At the HSE06 hybrid DFT level, Na4CuNi2MnF12 (space group Cc) shows a theoretical band gap of 2.64 eV.